Compound & Symmetry & Case & Theory & Remark & Result \\
\hline
amorphous HfO$_{2}$ after F-for-OH substitution at 3.3 nm⁻², from an initial OH coverage of 6.7 nm⁻² & - & periodic surface cell, 1.20 nm² in area & r2SCAN+rVV10 & a rebuilt layer, which a real surface needn't reach; one patch of a glass that a learned potential made & mean Bader charge before the modification (surface Hf bonded to 2 F of the added atoms) 2.74 e; mean Bader charge after the modification (surface Hf bonded to 2 F of the added atoms) 2.78 e; mean length of the intact back bonds to O before the modification (surface Hf bonded to 2 F of the added atoms) 2.099 Å; mean length of the intact back bonds to O after the modification (surface Hf bonded to 2 F of the added atoms) 2.093 Å \\
an antiparallel bilayer of PtSe2 in AbC AcB stacking & - & under a vertical pressure of 1 GPa, sites lettered from the bottom, anions in capitals & r2SCAN+rVV10 & not checked against measurements & interlayer spacing between the facing atomic planes 2.833 Å; electrostatic potential step (vacuum above minus below) 98.3 mV; interlayer shear mode of rigid layers 19.3 cm-1; interlayer breathing mode of rigid layers 30.7 cm-1; mean electrostatic potential at the upper layer's atoms minus the lower's 86.7 mV; electron transfer from the lower layer to the upper -3.71 ×10¹² cm⁻² \\
amorphous indium gallium zinc oxide with an atomic ratio of In:Ga:Zn = 4:2:3 & - & O atom (bonded to 1 In and 3 Zn at 1.97 to 2.14 Å), non-defective cell, melt-quench realization 6 & r2SCAN & such values missed their lab check; a learned potential made the glass & quadrupole coupling C_Q of ¹⁷O 2.53 MHz; field-gradient asymmetry η 0.82 \\
InGaZnO$_{4}$ in the amorphous phase & - & O atom (neighbours Zn at 1.95 Å (which has 4 O), Ga at 1.95 Å (5 O), In at 2.15 Å (5 O), Zn at 2.22 Å (4 O); 2.44 Å from the defect) at interstitial H (charge 0; as H on metal; nearest metals Zn at 1.6 Å, In at 2.0 Å, Zn at 2.5 Å, Zn at 2.7 Å and Ga at 3.0 Å) & r2SCAN & a learned potential made the glass; the structure isn't a minimum in HSE06; this form is never the stable one in HSE06 & isotropic ¹⁷O hyperfine coupling -31.7 MHz; principal ¹⁷O hyperfine value (smallest in size) -14.2 MHz; principal ¹⁷O hyperfine value (middle in size) -14.5 MHz; principal ¹⁷O hyperfine value (largest in size) -66.6 MHz \\
SiO$_{2}$(101) surface in the α-cristobalite phase with a silanol number of 4.9 OH/nm² (single silanols) & - & etch step (*CH2)(*O)2SiF + H2O(g) → (*CH2)(*O)SiF(OH) + *OH (H2O breaking the Si-O back bond; CH2 in place of one of the site's O neighbours), simulation box with 1.63 nm² in-plane area & RPBE//r2SCAN+rVV10 & not checked against measurements & adsorption energy before reaction (negative if bound) -0.34 eV; reaction energy (from the separated reactants to the product) 0.34 eV; reaction energy (from the separated reactants to the product, at the best site found) 0.26 eV \\
C$_{2}$H$_{5}$ on Ir(111) & - & - & optB88-vdW//rev-vdW-DF2 & the same calculation in rev-vdW-DF2 missed its lab check & formation energy (against CH4(g) and H2(g)) 0.75 eV \\
CoSi2 & Fm-3m & fluorite-type structure, in tension along [110], other stresses relaxed & RPBE & past the first instability in r2SCAN & true tensile stress (at 14.4% tensile strain) 23.2 GPa; true tensile stress (at 14.7% tensile strain) 23.3 GPa \\
the reaction Al(CH3)* + H* → Al* + CH4* on Rh(111) & - & - & r2SCAN+rVV10//rev-vdW-DF2 & the same calculation in rev-vdW-DF2 missed its lab check; the slab's lower magnetic state isn't used & activation barrier from the separately adsorbed reactants 1.70 eV \\
bare monoclinic ZrO2(-111) & - & C atom (bonded to 3 H and O) of intact adsorbed MeOH, coverage 0.75 per nm² & PBEsol ΔSCF on r2SCAN+rVV10 geometries & not checked against measurements & core-level C 1s binding-energy shift (relative to C bonded to 3 H and O in gaseous MeOH) -0.86 eV \\
180° domain wall on (100) in tetragonal PbTiO$_{3}$ containing an O vacancy & - & pseudomorphic to SrTiO$_{3}$, q = +2, defect coordinates (0.5, 0.5, 0) referred to the non-polar parent structure, defect coverage of one per 65 Å² of wall & HSE06 on r2SCAN+rVV10 geometries & not checked against measurements; the defect partly reverses its neighbours; uncorrected for its images' field, which can attract the wall & binding energy to the wall (positive if they attract) 0.281 eV; size of its energy difference between the two domains 0.003 eV \\
anatase TiO2 with 1 Zr for Ti in 8 formula units & - & stress-free, space group P-42m & r2SCAN+rVV10 & not checked against measurements & share of O in the valence band edge 0.97; share of Ti in the conduction band edge 0.97 \\
reaction Ir(SiH$_{3}$)(CO)(g) → Ir(CO)(g) + SiH$_{3}$(g) & - & - & ωB97M-V//ωB97X-D3(BJ) & not checked against measurements; includes a large, rough spin-orbit shift & bond dissociation energy at 0 K 2.71 eV \\
SiGe (F-43m) with Tl on 6.25% of the Ge sites (1.5×10²¹ cm⁻³) & - & ordered alloy, periodic array of neutral dopants, at the undoped r2SCAN lattice, no spin-orbit coupling & HSE06 on r2SCAN geometries & not checked against measurements & Fermi level below the valence band edge (undoped host with as many holes in jellium) 0.450 eV \\
Y,F-codoped t-Hf$_{0.5}$Zr$_{0.5}$O$_{2}$ (P42/nmc) with 6.25% Y on the cation sublattice and 3.12% F on the anion sublattice & - & cell and ions relaxed to zero stress, single Hf$_{15}$Zr$_{15}$Y$_{2}$O$_{62}$F$_{2}$ SQS cell & HSE06 & not checked against measurements; the tetragonal cell is distorted, and is tetragonal only on average & calculated band gap (counting any defect levels) 5.9 eV \\
solid Al2(C8H20N3)H5 (C8H20N3 has SMILES CN(C)CC[N-]CCN(C)C) & - & crystal type: molecular, space group: P212121, formula units per primitive cell: 4 & PBE0-D4//rev-vdW-DF2 & the same calculation in rev-vdW-DF2 missed its lab check on differences between like compounds & static sublimation energy (no vibrations) 104.1 kJ/mol; sublimation enthalpy at 298 K (estimated as the static energy minus 2RT) 99.1 kJ/mol; D4 dispersion part of the static sublimation energy 86.0 kJ/mol \\
rutile SnO$_{2}$ & - & $\mathrm{B_{Sn}}$ defect & DD-RSH-CAM & this method missed its lab check & highest stable charge 3 e; lowest stable charge -1 e \\
Heusler LuPd$_{2}$In & #225 & r²SCAN geometry & PBEsol & - & ballistic conductance per area (across the (001) plane) 0.700 ×10¹⁵ S/m²; ballistic conductance per area (across the (110) plane) 0.748 ×10¹⁵ S/m²; ballistic conductance per area (across the (111) plane) 0.791 ×10¹⁵ S/m² \\
dissociative ionization of gas-phase CrOBr by electron impact to give CrBr⁺ + O + 2e⁻ & - & - & PBE0-D3(BJ)//ωB97X-D3(BJ) & not checked against measurements & thermochemical threshold energy at 0 K 12.85 eV \\
single Cl-for-O substitution in an amorphous oxide with cation composition In:Ga:Zn = 1:3:2 & - & averaged over sites & HSE06 & a learned potential made the glass; not checked against measurements; some of its traps are shallow in r2SCAN, and may ionise in a larger cell & transition level below conduction band (+1/-1) -0.19 eV \\
TiSi$_{2}$(131) surface step SiH$_{3}$Cl(ad) → SiH$_{2}$Cl(ad) + H(ad) (Strukturbericht C54, Si/Ti-terminated, cell edges a < b < c) & - & - & harmonic transition-state theory on RPBE//rev-vdW-DF2 & it probably has a faster way to split & log10 of the forward rate constant in s⁻¹ (200 °C) 13.0; log10 of the forward rate constant in s⁻¹ (300 °C) 13.1; log10 of the forward rate constant in s⁻¹ (400 °C) 13.1; log10 of the backward rate constant in s⁻¹ (300 °C, per site at unit coverages) 9.9; log10 of the reaction probability per collision from the gas (300 °C) 0.0 \\
intermetallic NiAl & #221 & vacancy-mediated Li diffusion, on the Ni sublattice, in a pair with one Ni vacancy & PBEsol on r2SCAN geometries & not checked against measurements; an upper bound; activation energies built on it missed their lab check & migration barrier (in all three dimensions) 2.71 eV; top of the highest hop in which the guest moves (above the lowest guest-vacancy pair) 1.77 eV \\
C & Fd-3m & interstitial H next to interstitial H, charge 0, C3v symmetry, local vibrational mode: the highest of 3, shared by the defect's H and H & r2SCAN & - & share of the mode's kinetic energy (on the defect's H with the longer distance to its nearest C) 0.73; share of the mode's kinetic energy (on the defect's H with the shorter distance to its nearest C) 0.22; share of the mode's kinetic energy (on a C 1.02 Å from the defect's H) 0.04; angle of the motion from a ⟨111⟩ direction (for the defect's H with the longer distance to its nearest C) 0 degrees \\
the gas-phase oxidative addition RuCl4 + H2 → RuH2Cl4 & - & - & transition-state theory with Eckart tunneling on PW6B95-D3(BJ)//ωB97X-D3(BJ) & the same calculation in ωB97M-V missed its lab check on rates; a ground state's spin is unsure; spin-contaminated; part of the path wasn't followed, so the barrier may be higher; a far lower saddle may exist; may be far slower at low pressure & log10 of the rate constant in cm³ molecule⁻¹ s⁻¹ (100 °C, high-pressure limit) -27.1; log10 of the rate constant in cm³ molecule⁻¹ s⁻¹ (200 °C, high-pressure limit) -23.7; log10 of the rate constant in cm³ molecule⁻¹ s⁻¹ (300 °C, high-pressure limit) -21.5; log10 of the rate constant in cm³ molecule⁻¹ s⁻¹ (400 °C, high-pressure limit) -20.0 \\
amorphous In-Ga-Zn oxide (In:Ga:Zn = 2:1:1) & - & In atom (neighbours O at 2.07, 2.07, 2.07 and 2.12 Å; nearest metal Ga at 3.06 Å; 2.43 Å from the defect) at an O vacancy (charge +1; the missing O was bonded to 3 In and 1 Zn; nearest metals Zn at 1.9 Å, In at 2.0 Å, In at 2.4 Å, In at 2.7 Å and Zn at 3.5 Å) & LAK on r2SCAN geometries & not checked against measurements; a learned potential made the glass; the isotropic part lacks core polarization; this form is never the stable one in HSE06 & isotropic ¹¹⁵In hyperfine coupling 45.0 MHz; principal ¹¹⁵In hyperfine value (smallest in size) 28.0 MHz; principal ¹¹⁵In hyperfine value (middle in size) 31.0 MHz; principal ¹¹⁵In hyperfine value (largest in size) 77.0 MHz \\